| Crystal | Case | Method | Remark | Result |
|---|---|---|---|---|
| a-HfO$_{2}$ with a surface OH coverage of 6.7 per nm² | reaction [C4H9O3P]H* + MoCl5 → [C4H9O3P]MoCl4* + HCl at a full inhibitor layer of butylphosphonic acid (bound by BuPO3H2 + OH* → PC4H10O3* + H2O; 3.3 per nm²), less one molecule per cell,, A = 1.19 nm², P = 10 Pa | transition-state theory on HSE06-D3(BJ)//r²SCAN+rVV10 | not checked against measurements; from a constrained structure, not a true saddle; one patch of a glass that a learned potential made; the true top may be higher; with estimated vibrations | log10 of the rate constant of the reaction from the adsorbed state in s⁻¹ (400 °C) -0.6 |
| bare TiSi$_{2}$(001) in the C54 phase | reaction Hf(NMe2)4 → Hf(NMe2)3* + NMe2* (Hf(NMe2)4 = tetrakis(dimethylamido)hafnium) at a full inhibitor layer of pyridine (bound by pyridine → C5H4N* + H*; 3.8 per nm²), A = 1.57 nm², P = 10 Pa | transition-state theory on rev-vdW-DF2//r²SCAN+rVV10 | not checked against measurements; an unconfirmed saddle; the inhibitors move aside, over an unknown barrier; the slab has a lower form; with estimated vibrations | log10 of the rate constant of the reaction from the adsorbed state in s⁻¹ (250 °C) -18.2 |
| a-SiO$_{2}$ with a surface OH coverage of 4.1 per nm² | reaction O-[C5H15N2Si]* + Hf(NMe2)4 → O-Hf(NMe2)3* + [C5H15N2Si]NMe2 (Hf(NMe2)4 = tetrakis(dimethylamido)hafnium) at a full inhibitor layer of tris(dimethylamino)(methyl)silane (bound by SiMe(NMe2)3 + H* → SiC5H15N2* + C2H7N; 1.4 per nm²), less one molecule per cell,, A = 1.45 nm², P = 10 Pa | transition-state theory on optB88-vdW//r²SCAN+rVV10 | not checked against measurements; one patch of a glass that a learned potential made; the slab has a lower form; with estimated vibrations | log10 of the rate constant of the reaction from the adsorbed state in s⁻¹ (250 °C) -10.1 |
| amorphous TiO2 with 4.1 OH per nm² | reaction O-[C4H12NSi]* + Ru(EtCp)2 → O-Ru(EtCp)* + [C4H12NSi]EtCp* (Ru(EtCp)2 = bis(ethylcyclopentadienyl)ruthenium) at a full inhibitor layer of bis(dimethylamino)dimethylsilane (bound by SiMe2(NMe2)2 + H* → SiC4H12N* + C2H7N; 2.0 per nm²), 1.46 nm² cell, gas at 10 Pa | transition-state theory on rev-vdW-DF2//r²SCAN+rVV10 | not checked against measurements; one patch of a glass that a learned potential made; with estimated vibrations | log10 of the rate constant of the reaction from the adsorbed state in s⁻¹ (250 °C) -19.5 |
| pristine (100) surface of TiN | reaction [C4H9S]* + Mo(PhEt)2 → [C4H9S]Mo(PhEt)* + PhEt (Mo(PhEt)2 = bis(ethylbenzene)molybdenum) at a full inhibitor layer of butanethiol (bound by BuSH → C4H9S* + ½ H2; 5.6 per nm²), A = 1.78 nm², P = 10 Pa | transition-state theory on optB88-vdW//r²SCAN+rVV10 | not checked against measurements; from a constrained structure, not a true saddle; its electronic state is in doubt; the reference layer relaxed to a lower form; with estimated vibrations | log10 of the rate constant of the reaction from the adsorbed state in s⁻¹ (250 °C) -46.7 |
| a-Ta$_{2}$O$_{5}$ with a surface OH coverage of 4.7 per nm² | reaction O-[C5H13O2Si]* + HfCl4 → O-HfCl3* + [C5H13O2Si]Cl at a full inhibitor layer of trimethoxy(propyl)silane (bound by Si(nPr)(OMe)3 + H* → SiC5H13O2* + CH4O; 1.6 per nm²), A = 1.27 nm², P = 10 Pa | transition-state theory on ωB97M-V//r²SCAN+rVV10 | not checked against measurements; one patch of a glass that a learned potential made; the slab has a lower form; with estimated vibrations | log10 of the rate constant of the reaction from the adsorbed state in s⁻¹ (250 °C) -4.1 |
| bare W(110) slab | reaction Si(OH)(OtBu)3 → Si(OtBu)3* + OH* (Si(OH)(OtBu)3 = tris(tert-butoxy)(hydroxy)silane), A = 1.13 nm², P = 10 Pa | transition-state theory on optB88-vdW//r²SCAN+rVV10 | r2SCAN+rVV10 missed its lab check on sticking probabilities; crowded by its periodic images; the adsorbed molecule has a nearly broken bond; the saddle may be that of another motion | log10 of the rate constant of the reaction from the adsorbed state in s⁻¹ (250 °C) 12.4 |
| Si0.5Ge0.5(100)-(2×1), with one H on each dimer atom | reaction Ge-H* + Si2H6 → Ge-SiH3* + SiH4, 1.22 nm² cell, gas at 10 Pa | transition-state theory on optB88-vdW//r²SCAN+rVV10 | r2SCAN+rVV10 missed its lab check on sticking probabilities; one random arrangement of the alloy; with estimated vibrations | log10 of the rate constant of the reaction from the adsorbed state in s⁻¹ (250 °C) -7.6 |
| β-Si3N4(0001) with 6.0 OH and 6.0 NH per nm², carrying the product of O-H* + MoOF4 → O-MoOF3* + HF | reaction MoOF3* + H2 → MoHF3(OH)*, A = 1.50 nm², P = 10 Pa | transition-state theory on HSE06-D3(BJ)//r²SCAN+rVV10 | not checked against measurements; the precursor's own reaction is doubtful; the slab has a lower form; with estimated vibrations | log10 of the rate constant of the reaction from the adsorbed state in s⁻¹ (250 °C) -11.7 |
| amorphous MoO$_{3}$ with 4.1 OH/nm² (model of the native oxide on Mo) | reaction EtOH → OEt* + H* (by O-H scission; EtOH = ethanol), A = 1.46 nm², P = 10 Pa | transition-state theory on optB88-vdW//r²SCAN+rVV10 | r2SCAN+rVV10 missed its lab check on sticking probabilities; a lower path may exist; one patch of a glass that a learned potential made; with estimated vibrations | log10 of the rate constant of the reaction from the adsorbed state in s⁻¹ (250 °C) 1.5 |
| bare Ru(0001) | reaction MoCl5 → MoCl4* + Cl* at a full inhibitor layer of aniline (bound by aniline → C6H6N* + ½ H2; 1.9 per nm²), 1.57 nm² cell, gas at 10 Pa | transition-state theory on rev-vdW-DF2//r²SCAN+rVV10 | not checked against measurements; an unconfirmed saddle; its electronic state is in doubt; the inhibitors move aside, over an unknown barrier; with estimated vibrations | log10 of the rate constant of the reaction from the adsorbed state in s⁻¹ (400 °C) 12.4 |
| Si(100)-2×1:H, with a single H on every dimer atom | reaction Si-H* + Hf(NMe2)4 → Si-NMe2* + HfH(NMe2)3 (Hf(NMe2)4 = tetrakis(dimethylamido)hafnium) at a full inhibitor layer of butylphosphonic acid (bound by BuPO3H2 + H* → PC4H10O3* + H2; 5.1 per nm²), less one molecule per cell,, A = 1.18 nm², P = 10 Pa | transition-state theory on optB88-vdW//r²SCAN+rVV10 | not checked against measurements; a structure isn't fully relaxed; a surface atom is drawn up, over an unknown barrier; from a constrained structure, not a true saddle; other bonds change too; with estimated vibrations | log10 of the rate constant of the reaction from the adsorbed state in s⁻¹ (250 °C) -29.7 |